First-principles data

Task: estimate the r2SCAN+rVV10 result for a free-standing (001) slab of antipolar orthorhombic (Pbca) Hf₀.₅Zr₀.₅O₂ with 6 cation layers (indexing cell: 10.0 × 5.2 × 5.1 Å, cation order: alternating Hf/Zr planes, biaxial strain: +1.5%, adsorbates: none) (remark: not checked against measurements; the k-mesh can miss a band edge).
Answer: ionisation energy (mean of both faces) 8.07 eV, electron affinity (mean of both faces) 3.95 eV and calculated band gap (counting any surface states) 4.13 eV

Task: estimate the HSE06 on r2SCAN+rVV10 geometries result for a free-standing (001) film of 6 cation layers cut from polar orthorhombic (Pca21) ZrO2 (polar axis c, with 1 × (O added as a peroxide) on each face per 27 Å² cell, faces named by its polarization as cut) (remark: not checked against measurements; the film left that phase as it relaxed, and what it became depends on the search; the k-mesh can miss a band edge).
Answer: ionisation energy (polarization's positive face) 7.62 eV, ionisation energy (polarization's negative face) 7.75 eV, electron affinity (polarization's positive face) 2.84 eV, electron affinity (polarization's negative face) 2.97 eV and calculated band gap (counting any surface states) 4.78 eV